Simulation summary

GGA-PBE gives the (11-20) surface of WC-type NbN [P-6m2] (10.4 Å film) a mean density of states in a window of roughly ±0.2 eV centred on E_F of 0.477 states/eV per atom.
GGA-PBEsol gives D1a WNi4(110) surface (12.0 Å thin film) a mean density of states in a window of roughly ±0.2 eV centred on E_F of 0.987 states/eV per atom.
r²SCAN predicts that MnCo intermetallic [P-6m2, no. 187] has a mean density of states in a window of roughly ±0.2 eV centred on E_F of 1.274 states/eV per atom and a Fermi-surface average of v_F of 3.232 10⁵ m/s.
r²SCAN gives ordered Ca0.75Sr0.25(111) surface [Pm-3m, no. 221] (6.4 Å thin film) a mean density of states in a window of roughly ±0.2 eV centred on E_F of 1.474 states/eV per atom.
r²SCAN predicts that ordered Zn0.5Cd0.5O [P4/mmm, no. 123] has a mean density of states in a window of roughly ±0.2 eV centred on E_F of 0.050 states/eV per atom.
GGA-PBE gives hexagonal WN [P-6m2, no. 187] a mean density of states in a window of roughly ±0.2 eV centred on E_F of 0.498 states/eV per atom and a Fermi-surface average of v_F of 7.207 10⁵ m/s.
GGA-PBEsol predicts that the (10-10) facet of PdNi intermetallic [R-3m, no. 166] (4.6 Å thin film) has a mean density of states in a window of roughly ±0.2 eV centred on E_F of 1.675 states/eV per atom, a near-E_F spin polarization of -76.25 % and a maximum site-projected spin moment of 0.965 μB.
GGA-PBEsol predicts that CoPdNi intermetallic [P3m1, no. 156] has a mean density of states in a window of roughly ±0.2 eV centred on E_F of 1.196 states/eV per atom, a Fermi-surface average of v_F of 3.081 10⁵ m/s, a near-E_F spin polarization of -71.08 %, a G_VRH of 96.67 GPa, a modulus of elasticity (Hill average) of 252.5 GPa and a stiffness matrix element C11 of 371.1 GPa.
GGA-PBEsol gives the (110) facet of CoPd2Ni intermetallic [Pmm2, no. 25] (6.4 Å thin film) a mean density of states in a window of roughly ±0.2 eV centred on E_F of 1.315 states/eV per atom, a near-E_F spin polarization of -71.79 % and a maximum site-projected spin moment of 2.040 μB.
GGA-PBE gives the (101) facet of SrFe2As2 (strontium iron arsenide) [I4/mmm, no. 139] (7.4 Å thin film) (remark: doubtful) a mean density of states in a window of roughly ±0.2 eV centred on E_F of 0.854 states/eV per atom.
DFT-LDA gives the (010) facet of PdAuIn4Sb4 (palladium gold indium antimonide) [C222, no. 21] (5.9 Å thin film) (remark: doubtful) a mean density of states in a window of roughly ±0.2 eV centred on E_F of 0.559 states/eV per atom.
r²SCAN predicts that the (001) surface of AuBe [P213] (11.6 Å film) has a mean density of states in a window of roughly ±0.2 eV centred on E_F of 0.201 states/eV per atom.
PBE+D3(BJ) predicts that a two-dimensional crystal of TiSnSSe3 [Pm, no. 6] (3L) has a mean density of states in a window of roughly ±0.2 eV centred on E_F of 0.224 states/eV per atom.
GGA-PBEsol predicts that rhombohedral Ni3S2(0001) surface (9.3 Å thin film) has a mean density of states in a window of roughly ±0.2 eV centred on E_F of 0.871 states/eV per atom.
AM05 gives MnFe [P4/mmm] (remark: doubtful) a mean density of states in a window of roughly ±0.2 eV centred on E_F of 1.528 states/eV per atom and a Fermi-surface average of v_F of 3.203 10⁵ m/s.
DFT-LDA predicts that the (110) facet of Nb2RuPt intermetallic [P4/mmm, no. 123] (8.1 Å thin film) has a mean density of states in a window of roughly ±0.2 eV centred on E_F of 0.975 states/eV per atom.
optB86b-vdW gives theta-TaN(11-20) surface (5.9 Å thin film) a mean density of states in a window of roughly ±0.2 eV centred on E_F of 0.564 states/eV per atom.
GGA-PBE gives Ti3CN2(010) surface [C2/c, no. 15] (9.0 Å thin film) a mean density of states in a window of roughly ±0.2 eV centred on E_F of 0.451 states/eV per atom.
r²SCAN predicts that the (010) surface of Hf4ZrN5 [Immm] (6.8 Å film) (remark: doubtful) has a mean density of states in a window of roughly ±0.2 eV centred on E_F of 0.345 states/eV per atom.
rev-vdW-DF2 predicts that Hf2CSi(100) surface [Imm2, no. 44] (9.3 Å thin film) has a mean density of states in a window of roughly ±0.2 eV centred on E_F of 0.728 states/eV per atom.
GGA-PBE predicts that VTiCN(11-20) surface [R3m, no. 160] (4.4 Å thin film) has a mean density of states in a window of roughly ±0.2 eV centred on E_F of 0.527 states/eV per atom.
r²SCAN predicts that the (010) facet of CoAgSn2 intermetallic [Pmn21, no. 31] (20.7 Å thin film) has a mean density of states in a window of roughly ±0.2 eV centred on E_F of 0.549 states/eV per atom.
r2SCAN+D3(BJ)-ATM gives 1T-TiTe2 [P-3m1, no. 164] a mean density of states in a window of roughly ±0.2 eV centred on E_F of 0.392 states/eV per atom and a Fermi-surface average of v_F of 4.040 10⁵ m/s.
GGA-PBE gives a (100) slab of ordered W0.5Mo0.5Si2 (thickness ≈ 8 Å, indexed as {001} in the underlying tetragonal cell) a mean density of states in a window of roughly ±0.2 eV centred on E_F of 0.546 states/eV per atom.
GGA-PBEsol predicts that Mo [Im-3m, no. 229] has a mean density of states in a window of roughly ±0.2 eV centred on E_F of 0.624 states/eV per atom and a Fermi-surface average of v_F of 7.827 10⁵ m/s.
r²SCAN predicts that the (010) facet of TiSi (titanium silicide) [Cmmm, no. 65] (16.4 Å thin film) has a mean density of states in a window of roughly ±0.2 eV centred on E_F of 0.588 states/eV per atom.
GGA-PBEsol predicts that MoPt2-type VPt2 has a mean density of states in a window of roughly ±0.2 eV centred on E_F of 0.680 states/eV per atom and a Fermi-surface average of v_F of 4.675 10⁵ m/s.
DFT-LDA predicts that Ti4VN5 (titanium vanadium nitride) [Immm, no. 71] has a mean density of states in a window of roughly ±0.2 eV centred on E_F of 0.517 states/eV per atom.
GGA-PBEsol gives the (11-20) facet of LiVO2 (lithium vanadium oxide) [R-3m, no. 166] (6.9 Å thin film) a mean density of states in a window of roughly ±0.2 eV centred on E_F of 0.529 states/eV per atom.
DFT-LDA gives the (010) surface of Ba2SrSi6 [C2/m] (4.0 Å film) (remark: doubtful) a mean density of states in a window of roughly ±0.2 eV centred on E_F of 0.535 states/eV per atom.
GGA-PBEsol predicts that Ru2CoAl3 intermetallic [Cmmm, no. 65] has a mean density of states in a window of roughly ±0.2 eV centred on E_F of 0.746 states/eV per atom, a G_VRH of 113.5 GPa and a modulus of elasticity (Hill average) of 288.3 GPa.
GGA-PBEsol predicts that the (10-10) surface of NiFe [R-3m] (4.3 Å film) (remark: doubtful) has a mean density of states in a window of roughly ±0.2 eV centred on E_F of 1.119 states/eV per atom.